Computed values

Ru incorporated on the Hf sublattice (Ru_Hf) in monoclinic HfO₂ (charge 0, spin 1, about C1 symmetry, nucleus: Ru with 6 O at 1.92 to 2.19 Å, part of the defect and with the most spin) was studied in DD-PBE0 on HSE06 geometries (remark: not checked against measurements), where its quadrupole coupling eQVzz/h of ¹⁰¹Ru equals -231 MHz.

Within DFT-r2SCAN, Pd incorporated on the Si sublattice (Pd_Si) in beta-Si₃N₄ (P6₃/m) (total magnetic moment 1 μB for q = -3 and 0 μB for q = -4) (remark: an unsure charge correction; such values missed their lab check) is found to have a relaxation energy (charge -3, from the geometry of charge -4) of 1.03 eV, a Huang Rhys factor (charge -3, from the geometry of charge -4) of 34, an effective phonon energy (charge -3, along the -3/-4 configuration coordinate) of 26 meV, a relaxation energy (charge -4, from the geometry of charge -3) of 0.99 eV, a Huang Rhys factor (charge -4, from the geometry of charge -3) of 32 and an effective phonon energy (charge -4, along the -3/-4 configuration coordinate) of 25 meV.

Within PBE0-D3(BJ)//ωB97X-D3(BJ), the gas-phase ion-pair dissociation e⁻ + NbF₃ → NbF₂⁺ + F⁻ + e⁻ (remark: not checked against measurements; a ground state's spin is unsure) is found to have a thermochemical threshold energy at 0 K of 10.47 eV.

Within CCSD(T)//ωB97X-D3(BJ), the gas-phase dissociation PO(OMe)2 → PO(OMe) + OCH3 (remark: not checked against measurements) is found to have a bond dissociation energy at 0 K of 1.86 eV.

Cp adsorbed on Rh(211) was studied in RPBE//rev-vdW-DF2 (remark: the same calculation in rev-vdW-DF2 missed its lab check), where its formation energy (against CH4(g) and H2(g)) equals 5.26 eV.

Within PBE0-D3(BJ)//ωB97X-D3(BJ), the gas-phase dissociative ionization e⁻ + CHCl2Br → CCl2Br + H⁺ + 2 e⁻ is found to have a thermochemical threshold energy at 0 K of 17.39 eV.

the dissociation of an isolated ReO₃(OH) molecule into ReO₂(OH) and O⁻ upon capture of a free electron was studied in ωB97M-V//ωB97X-D3(BJ) (remark: not checked against measurements), where its thermochemical threshold energy at 0 K equals 4.16 eV.

The reaction [C4H9S]* + MoO2Cl2 → Cl* + [C4H9S]MoO2Cl at a full inhibitor layer of butanethiol (bound by BuSH + OH* → C4H9S* + H2O; 4.1 per nm²), less one molecule per cell, on amorphous WO3 with 4.1 OH per nm² (a model of tungsten's native oxide) (1.46 nm² cell) was studied in optB88-vdW//r2SCAN+rVV10 (remark: not checked against measurements; from a constrained structure, not a true saddle; one patch of a glass that a learned potential made), where its transition-state energy (relative to the separated reactants) equals 0.21 eV and its activation barrier (from the adsorbed state) equals 1.22 eV.

Within ωB97M-V//ωB97X-D3(BJ), gaseous W(O)Me⁺ (cation of: methyloxotungsten) is found to have a ground-state spin multiplicity of 3.

Within a collision-limit estimate on ωB97M(2)//PBE0-D3(BJ) with Lindemann falloff, the gas-phase reaction CH3C(CH3)NC(CH3)O → CH3C(CH3)NCO + CH3 (remark: not checked against measurements) is found to have a log10 of an upper bound on the rate constant in s⁻¹ (300 °C, in 100 Pa of N2) of -9.7.

the TiSi(210) surface reaction CH₂CH* → CH₂C* + H* (Si-terminated slab, cell edges b < c < a) was studied in rev-vdW-DF2, where its C-H distance in the transition state (breaking bond) equals 1.73 Å, its magnitude of the transition state's imaginary frequency (rigid slab) equals 980 cm-1, its net Bader charge on the adsorbate in the transition state equals -1.51 e and its zero-point correction to the forward barrier equals -0.14 eV.

Within RPBE, diffusion of the Si vacancy along the (114)[1-10] symmetric tilt grain boundary in C11b WSi2 (remark: not checked against measurements) is found to have a segregation energy from the same defect in bulk WSi2 (negative if bound) of -1.89 eV.

gaseous SiBr3 (name: tribromosilyl radical) was studied in PBE0-D3(BJ)//ωB97X-D3(BJ) (remark: not checked against measurements), where its vertical ionization energy equals 8.73 eV, its vertical electron affinity equals 2.07 eV, its adiabatic electron affinity equals 2.99 eV and its anion vertical detachment energy equals 3.69 eV.

Within PBE0-D3(BJ)//ωB97X-D3(BJ), the gas-phase DEA pathway of InCl₂(OCH₂CF₃) with InCl₂⁻ as the ionic fragment and OCH₂CF₃ as the neutral fragment (remark: not checked against measurements) is found to have a thermochemical threshold energy at 0 K of -0.32 eV.

Within transition-state theory on r2SCAN+rVV10, methoxo(methyl)bis(methylcyclopentadienyl)hafnium adsorbed on a full inhibitor layer of butanal (bound by butanal → C4H7O* + ½ H2; 4.0 per nm²) on clean tungsten (110) surface (in-plane cell area 1.48 nm²) (remark: not checked against measurements; with estimated vibrations) is found to have a Arrhenius activation energy of molecular desorption (250 °C) of 0.66 eV, a log10 of the prefactor of molecular desorption in s⁻¹ (250 °C) of 18.8, a log10 of the rate constant of molecular desorption in s⁻¹ (150 °C) of 10.8 and a log10 of the rate constant of molecular desorption in s⁻¹ (250 °C) of 12.4.

Within LAK ΔSCF on r2SCAN geometries, an O atom (neighbours Ga at 1.82 Å (which has 4 O), Zn at 1.97 Å (4 O), In at 2.15 Å (6 O); 2.62 Å from the defect) at an O vacancy holding one H (charge -1; as H on metal; the missing O was bonded to 1 In, 1 Ga and 1 Zn; nearest metals In at 2.0 Å, Zn at 2.1 Å, Ga at 2.6 Å, Ga at 3.2 Å and Zn at 3.5 Å) in amorphous In-Ga-Zn oxide (In:Ga:Zn = 1:2:1) (remark: not checked against measurements; a learned potential made the glass; metals trap two of the electrons, and in HSE06 such forms are almost never as stable as charge +1; includes a lasting rearrangement of the glass; without the cell's charged background, about 0.2 eV higher per unit of positive charge) is found to have a core-level O 1s binding-energy shift (relative to its element's mean in the defect-free film) of -0.10 eV.

Within r2SCAN+rVV10, strontium-doped HfO₂ in the polar Pca2_1 phase, Sr on 3.12% of cation sites with compensating V_O on 1.56% of O sites (uniform switching with polar-spacer interchange, (111) film, ε_biax = +2%, one quasirandom Hf₃₁SrO₆₃ cell) (remark: this method missed its lab check; another path to the same state is lower; real films switch at far lower fields) is found to have an intrinsic coercive field from the path's steepest slope (forward) of 13.1 MV/cm and an intrinsic coercive field from the path's steepest slope (backward) of 12.9 MV/cm.

Within B2GP-PLYP-D3(BJ)//ωB97X-D3(BJ), the gas-phase dissociative ionization e⁻ + Mg(EtCp) → Mg⁺ + EtCp + 2 e⁻ (remark: not checked against measurements) is found to have a thermochemical threshold energy at 0 K of 9.44 eV.

Within RPBE//rev-vdW-DF2, the reaction Ti(CH3)Br3* → TiBr3* + CH3* on Al-terminated Al3Ti(110) (remark: this method puts whole depositions too far uphill; the program warned about an electronic state) is found to have a reaction energy (each species adsorbed separately) of 0.02 eV.

Within r2SCAN+rVV10//rev-vdW-DF2, Magnéli phase V₄O₇ (remark: open d shells are described poorly without a U; only collinear orders in a small cell were searched) is found to have a net magnetic moment per formula unit of 6 μB and a largest atomic moment of 1.59 μB.

Within r2SCAN+rVV10, the band of the N-N stretch of NH bonded to Al and N (mixed with the skeletal bend at Al bonded to four N; one mode per cell) at the reacting site after the step N2H4(g) → N2H3* + H* (at two bonded surface atoms (bare Al and bare N)) on clean AlN(10-10) (1.2 nm² per periodic cell) (remark: the product may have lower forms) is found to have a harmonic wavenumber of 934 cm-1.

vacant O site near the boundary between non-crystalline Al₂O₃ and non-crystalline InGaZnO₄ (3-coordinated site (all Al) in amorphous Al₂O₃, 1.4 Å away from interface 2) was studied in DFT-HSE06 (remark: one site in one model; one charge is only metastable; a nearby site is lower; a lower state of another sort isn't counted; not converged with the cell's size; a lower structure may be missing; this method missed its lab check), where its transition level above valence band of amorphous InGaZnO4 (+2/+1) equals 4.52 eV, its transition level below conduction band of amorphous InGaZnO4 (+2/+1) equals -1.89 eV, its transition level above valence band of amorphous Al2O3 (+2/+1) equals 4.34 eV, its transition level below conduction band of amorphous Al2O3 (+2/+1) equals 1.10 eV, its transition level above valence band of amorphous InGaZnO4 (+2/0) equals 3.57 eV and its transition level below conduction band of amorphous InGaZnO4 (+2/0) equals -0.94 eV.

hexafluorobutadiene adsorbed on Ir(111), with a quarter layer of O in fcc hollows (2×2) (coverage 0.98 per nm², reacted: split into F (on Ir) and C4F5 (on Ir and O), 1 C-F bond opened) was studied in vdW-DF2 (remark: not checked against measurements; other products may be lower), where its reactive adsorption energy from the gas (negative if exothermic) equals -1.83 eV.

Within ωB97M-V//ωB97X-D3(BJ), the gas-phase dissociation Ga(C5Me5)Me⁺ → GaMe + C5Me5⁺ (remark: not checked against measurements) is found to have a dissociation energy at 0 K of 3.03 eV.